| formula | system | method | remark | infrared intensity (per cell, field normal to the surface) [km/mol] |
|---|---|---|---|---|
| bare α-quartz SiO2(0001), closed by siloxane bridges | band of the antisymmetric C-H stretch of CH3 bonded to N (the higher in wavenumber of 2 such; one mode per cell) at the reacting site after the step SiMe3(NMe2) → SiMe3* + NMe2*, 1.4 nm² cell | rev-vdW-DF2 | not checked against measurements; the product may have lower forms | 0.7 |